| compound | space group | system | functional | distance from Al to its nearest atom (in the bulk, charge -1) [Å] | Löwdin charge of Al (in the bulk, charge -1) [e] |
|---|---|---|---|---|---|
| silicon (Si) | Fd-3m | Al on Si's site at the perfect screw dislocation, Burgers vector 1/2⟨110⟩, line along ⟨110⟩, core structure: glide set, reconstructed with a double period, one defect per 15.4 Å of line | r2SCAN | 2.41 | 0.04 |